First-principles data

DFT-r2SCAN predicts that TaCu2Au3 (P4/mmm, #123) has a C11 of 209 GPa, a C12 of 153 GPa, a C13 of 163 GPa, a C33 of 184 GPa, a C44 of 90.0 GPa and a C66 of 53.8 GPa.

DFT-r2SCAN predicts that YNi4Rh (Cmmm, #65) has a C44 of 71.0 GPa, a C55 of 82.7 GPa and a C66 of 74.1 GPa.

DFT-r2SCAN predicts that Sr2Ga3Si (Fmmm) has a C44 of 34.4 GPa, a C55 of 60.4 GPa and a C66 of 34.5 GPa.

r²SCAN+rVV10 predicts that Sr2SiTe2Se2 (P21/m) has a C44 of 20.0 GPa, a C55 of 24.7 GPa, a C66 of 13.0 GPa, a C15 of -10.2 GPa, a C25 of 1.5 GPa and a C35 of 8.7 GPa.

r²SCAN+rVV10 predicts that Sr2AlSbTe5 (Cmc2_1, #36) has a C11 of 75.0 GPa, a C12 of 19.5 GPa, a C13 of 28.7 GPa, a C22 of 50.3 GPa, a C23 of 30.4 GPa and a C33 of 47.3 GPa.

r²SCAN+rVV10 gives C14H12N2O8 (P-1, #2) a C44 of 30.8 GPa, a C55 of 12.4 GPa, a C66 of 25.9 GPa, a C14 of 5.4 GPa, a C15 of 3.8 GPa and a C16 of 8.8 GPa.

DFT-r2SCAN gives Sc3Au2Ga4 (C2/m, #12) a C46 of -4.2 GPa.

DFT-r2SCAN gives MgRuZn (Imma) a C44 of 68.1 GPa, a C55 of 78.1 GPa and a C66 of 43.0 GPa.

DFT-r2SCAN predicts that ordered SrSn0.5Si0.5 (Amm2, #38) has a C44 of 24.0 GPa, a C55 of 25.2 GPa and a C66 of 39.9 GPa.

r²SCAN+U predicts that MgFe(CO3)2 (P-1, #2) has a C44 of 46.3 GPa, a C55 of 44.4 GPa, a C66 of 57.8 GPa, a C14 of -20.4 GPa, a C15 of -2.8 GPa and a C16 of 2.3 GPa.

DFT-r2SCAN predicts that half-Heusler LiAuSb has a C11 of 70.2 GPa, a C12 of 58.0 GPa and a C44 of 6.9 GPa.

DFT-r2SCAN gives La6Ir3Au (P2_1/m, #11) a C46 of 0.9 GPa.

DFT-r2SCAN predicts that Hf6CN2 (P-31m, #162) has a C11 of 351 GPa, a C12 of 66.0 GPa, a C13 of 92.6 GPa, a C33 of 349 GPa, a C44 of 41.7 GPa and a C15 of 45.2 GPa.

DFT-r2SCAN predicts that Sc6AsSe3S2 (C2/m, #12) has a C11 of 159 GPa, a C12 of 52.0 GPa, a C13 of 63.8 GPa, a C22 of 159 GPa, a C23 of 65.9 GPa and a C33 of 149 GPa.

DFT-r2SCAN predicts that Pd9Si2 (Pnma, #62) has a C11 of 272 GPa, a C12 of 130 GPa, a C13 of 139 GPa, a C22 of 247 GPa, a C23 of 146 GPa and a C33 of 259 GPa.

DFT-r2SCAN gives Sc3CAs (Cmcm) a C44 of 79.1 GPa, a C55 of 82.3 GPa and a C66 of 86.7 GPa.

DFT-r2SCAN gives RaLu2F8 (C2/m, #12) a C11 of 197 GPa, a C12 of 49.9 GPa, a C13 of 56.4 GPa, a C22 of 179 GPa, a C23 of 63.3 GPa and a C33 of 165 GPa.

DFT-r2SCAN gives Ba2PdIn3 (Cm) a C11 of 43.8 GPa, a C12 of 29.9 GPa, a C13 of 21.5 GPa, a C22 of 74.4 GPa, a C23 of 29.9 GPa and a C33 of 64.8 GPa.

r²SCAN+rVV10 predicts that ordered MoTe0.5Se1.5 (P3m1, #156) has a C11 of 170 GPa, a C12 of 40.9 GPa, a C13 of 11.7 GPa, a C33 of 48.6 GPa, a C44 of 16.2 GPa and a C14 of 0.1 GPa.

DFT-r2SCAN predicts that BaSr2 (Cmcm, #63) has a C44 of 6.2 GPa, a C55 of 6.0 GPa and a C66 of 6.5 GPa.

r²SCAN+rVV10 predicts that C16H14CdN6S4 (P-1, #2) has a C24 of -4.5 GPa, a C25 of 4.1 GPa, a C26 of -0.1 GPa, a C34 of -3.0 GPa, a C35 of -1.0 GPa and a C36 of -5.1 GPa.

DFT-r2SCAN gives Sr3Ni2Ge4 (C2/m, #12) a C11 of 97.5 GPa, a C12 of 38.9 GPa, a C13 of 41.8 GPa, a C22 of 125 GPa, a C23 of 45.0 GPa and a C33 of 108 GPa.

DFT-r2SCAN predicts that ScPt3Zn2 (P-3m1) (remark: elastically unstable) has a C11 of 226 GPa, a C12 of 171 GPa, a C13 of 123 GPa, a C33 of 254 GPa, a C44 of -4.9 GPa and a C14 of 56.6 GPa.

DFT-r2SCAN predicts that WMn2P12 (C2/c, #15) has a C46 of 14.5 GPa.